According to r²SCAN, silicon (Si) [Fd-3m, #227] (under uniaxial tension along [110], all other stress components relaxed) has a strain energy at 15% tensile strain of 187.3 meV atom⁻¹, a strain energy at 17.5% tensile strain of 241.9 meV atom⁻¹, a strain energy at 20% tensile strain of 298.8 meV atom⁻¹, a strain energy at 22.5% tensile strain of 356.3 meV atom⁻¹, a strain energy at 25% tensile strain of 413.1 meV atom⁻¹ and a strain energy at 27.5% tensile strain of 469.1 meV atom⁻¹. At the r²SCAN level, SiO2 [P3121] (α-quartz structure, in tension along [2-1-10], other stresses relaxed) shows a strain energy at 30% tensile strain of 406.4 meV atom⁻¹ and a strain energy at 32.5% tensile strain of 479.3 meV atom⁻¹.